Crystal & Symmetry & Case & Method & Remark & Result \\
\hline
Ru(CH2CHCHCH2)(PhEt) adsorbed on Ru(0001) & - & PhEt: ethylbenzene & RPBE//rev-vdW-DF2 & the same calculation in rev-vdW-DF2 missed its lab check on binding energies; a bond is so stretched that an adsorbate may be little more than its pieces & harmonic free energy of adsorption at 10 Pa (200 °C) 0.54 eV; harmonic free energy of adsorption at 10 Pa (300 °C) 0.83 eV; harmonic free energy of adsorption at 10 Pa (400 °C) 1.10 eV \\
a-GeO$_{2}$ & - & reaction Ge-O + CH3OH → Ge-OCH3 + H-O of one molecule with one Ge-O bond, attack on Ge bonded to 4 O, cleaving one typical 1.76 Å bond to O that bridges 2 Ge at 126° & r2SCAN+rVV10 & a learned potential made the glass & theoretical gap of the cell at Γ (before the molecule comes) 3.62 eV; theoretical gap of the cell at Γ (with the molecule beside it, before it reacts) 3.25 eV \\
Rh(CH$_{2}$CHCH$_{2}$)(CO)$_{2}$ + N$_{2}$H$_{4}$ → Rh(CH$_{2}$CHCH$_{2}$)(NH$_{2}$)$_{2}$(CO)$_{2}$ (gas phase, oxidative addition) & - & - & transition-state theory with Eckart tunneling on ωB97M-V//ωB97X-D3(BJ) & this method missed its lab check on rates; spin-contaminated; may be far slower at low pressure & log10 of the reaction probability per collision (100 °C, high-pressure limit) -34.4; log10 of the reaction probability per collision (200 °C, high-pressure limit) -28.2; log10 of the reaction probability per collision (300 °C, high-pressure limit) -24.2; log10 of the reaction probability per collision (400 °C, high-pressure limit) -21.3 \\
clean Cu(110) surface & - & Cl atom (in Cl4Mo; bonded to Mo, and to Cu of the surface; one of 2 alike) of the adsorbed product of the step MoCl5 → MoCl4* + Cl*, adsorbate coverage of 0.93 per nm² & RPBE ΔSCF on r2SCAN+rVV10 geometries & not checked against measurements; the product may have lower forms & core-level Cl 2p3/2 binding-energy shift (relative to Cl bonded to H in gaseous HCl, after adding the adsorbate-free surface's work function) -4.56 eV \\
Bi$_{3}$SbTe$_{6}$ & R$\bar{3}$m & Ru at an interstitial site, alloy with an ordered atomic arrangement & DD-RSH-CAM & a lower state may be missing; a charge may not be stable; a further charge may be stable; this method missed its lab check & highest stable charge 2 e; lowest stable charge 0.00 e \\
bare GaN(10-10) & - & surface Ga atom (bonded to 3 N, and to C of the adsorbate; level with the adsorbate-free surface's top heavy atom; one of 2 alike) beside intact adsorbed MgCp2, coverage 1.01 per nm² & r2SCAN on r2SCAN+rVV10 geometries & partly dissociated, with a bond stretched by over 18% & Bader charge of Ga (ground state) 1.54 e; Bader charge of Ga (with the core hole, counting its charge) 1.79 e; range of the initial-state Ga 2p3/2 shifts over the like atoms (highest less lowest) 0.28 eV \\
Cu-Al compound CuAl$_2$ & I4/mcm & Cl-O pair (Cl off-centre on a vacant Al site and interstitial O), θ phase, supercell of 96 sites, pair separation 2.93 Å, 2 common host neighbours, Cl coordinated by 3 Al + 2 Cu, O coordinated by 4 Al & RPBE on rescaled r2SCAN geometries & not checked against measurements; the lone Cl has another site of nearly the same energy; may include binding to the vacancy beside Cl & binding energy (positive if they attract) 0.323 eV \\
reaction HMe-amd* → Me-amd* + H* on Al-terminated NiAl(100) & - & HMe-amd: N,N'-dimethylacetamidine, Me-amd: N,N'-dimethylacetamidinate & rev-vdW-DF2 & this method missed its lab check & activation barrier from the adsorbed reactant 1.06 eV; energy of the transition state relative to the gas-phase reactant -2.13 eV \\
amorphous In-Ga-Zn-O (In:Ga:Zn = 2:1:2) & - & In atom (bonded to 6 O; 3.46 Å from the defect) at interstitial H (charge -1; as H on metal; nearest metals Ga at 1.6 Å, Ga at 1.9 Å, Zn at 3.1 Å, In at 3.1 Å and Ga at 3.4 Å) & r2SCAN meta-GGA & such values missed their lab check, which had only other elements; a learned potential made the glass; usually not the lowest form at this charge; includes a lasting rearrangement of the glass & quadrupole coupling C_Q of ¹¹⁵In 81 MHz; field-gradient asymmetry η 0.65 \\
ALD surface step SiH$_{4}$* + F* → SiH$_{3}$* + HF* on Ir(211) with 12.8 nm⁻² of preadsorbed F & - & surface cell area 1.09 nm² & harmonic transition-state theory on r2SCAN+rVV10//rev-vdW-DF2 & the same calculation in rev-vdW-DF2 missed its lab check on clean surfaces' barriers; the layer rearranges into a higher form than its reference, and a lower one may exist; a pose with a barely broken bond is lower; an adsorbed state may be short-lived; it may split as it lands & log10 of the forward rate constant in s⁻¹ (200 °C, per site at unit coverages) 13.0; log10 of the forward rate constant in s⁻¹ (300 °C, per site at unit coverages) 13.1; log10 of the forward rate constant in s⁻¹ (400 °C, per site at unit coverages) 13.1 \\
amorphous In-Zn oxide (In:Zn = 1:2) & - & H atom (neighbours In at 1.90 Å (which has 5 O), In at 1.94 Å (5 O); nearest O at 2.50 and 2.58 Å) at an O vacancy holding one H (charge +1; as H on metal; the missing O was bonded to 2 In and 2 Zn; nearest metals Zn at 1.9 Å, In at 2.0 Å, Zn at 2.3 Å, In at 2.4 Å and Zn at 3.3 Å) & r2SCAN meta-GGA & such values missed their lab check, which had only other elements; a learned potential made the glass & quadrupole coupling C_Q of ²H 0.064 MHz; field-gradient asymmetry η 0.09 \\
hydroxylated α-Al$_{2}$O$_{3}$(0001) with 15.3 bridging OH/nm² & - & reaction O-H* + Si(nPr)Cl3 → O-Si(nPr)Cl2* + HCl (first ligand exchange), 1.37 nm² surface cell & RPBE//r2SCAN+rVV10 & r2SCAN+rVV10 missed its lab check on barriers & activation barrier (largest rise from a minimum to a saddle) 1.62 eV; reverse barrier (largest rise from a minimum to a saddle) 1.00 eV \\
MgO & Fm-3m & Ga on Mg's site next to Ti on Mg's site, in its lowest form at each charge & HSE06 hybrid DFT & the pair may not be bound; the supercell may bias an open shell's anisotropy; not checked against measurements & transition level above the valence band top at a hydrostatic volume change of -1.5% (+2/+1) 4.550 eV; transition level above the valence band top at a hydrostatic volume change of +1.5% (+2/+1) 4.543 eV; transition level above the valence band top at -2% biaxial strain in the (001) plane in the most favourable orientation (+2/+1) 4.499 eV; transition level above the valence band top at +2% biaxial strain in the (001) plane in the most favourable orientation (+2/+1) 4.553 eV; transition level above the valence band top at -1% strain under uniaxial stress along [110] in the most favourable orientation (+2/+1) 4.511 eV; transition level above the valence band top at +1% strain under uniaxial stress along [110] in the most favourable orientation (+2/+1) 4.496 eV \\
a-GeSe$_{2}$ & - & reaction Se-Se + HCl → Se-Cl + H-Se of one molecule with one Se-Se bond, chosen typical bond 2.35 Å, attacked Se 1×Se + 1×Ge, leaving Se 1×Se + 1×Ge at 96° to the bond & rev-vdW-DF2 on r2SCAN+rVV10 geometries & the same calculation in r2SCAN+rVV10 missed its lab check on reaction energies; a learned potential made the glass; the attacked bond doesn't fully break & reaction energy (from the free gas and the empty glass, negative if favourable) 0.34 eV \\
4H-SiC & P63mc & C on Si's site next to F on C's site, 4H polytype, charge 0, spin 1/2, on the hexagonal site of Si and the quasi-cubic site of C, about Cs symmetry & HSE06 hybrid DFT & - & net spin on all the C atoms 0.74 electrons; net spin on all the F atoms 0.01 electrons; net spin on all the Si atoms 0.24 electrons \\
H$_{2}$* → 2 H* on Cl-precovered Mo(321) (7.2 Cl/nm²) & - & surface cell area 1.11 nm² & r2SCAN+rVV10//rev-vdW-DF2 & the same calculation in rev-vdW-DF2 missed its lab check on clean surfaces' barriers & activation barrier from the adsorbed reactant 0.05 eV; reverse activation barrier from the separately adsorbed products 1.16 eV; energy of the transition state relative to the gas-phase reactant -0.29 eV; energy of the transition state less that on the clean surface, both relative to the gas 0.27 eV \\